2H-WS2 (P63/mmc) with Ta on 2% of the W sites (3.7×10²⁰ cm⁻³) (bulk layered crystal, periodic array of neutral dopants, at the undoped r2SCAN+rVV10 lattice, no spin-orbit coupling) was studied in r2SCAN on r2SCAN+rVV10 geometries (remark: not checked against measurements), where its penetration of the Fermi level into the valence band of the impurity-free host with as many holes in a uniform negative background equals 0.268 eV.

SiGe:B (F-43m, N_B = 3.7×10²⁰ cm⁻³, 1.56% of Si sites) (ordered alloy, periodically repeated neutral dopants, lattice constants fixed at the undoped r2SCAN values, no SOC) was studied in r2SCAN (remark: not checked against measurements), where its penetration of the Fermi level into the valence band of the impurity-free host with as many holes in a uniform negative background equals 0.190 eV.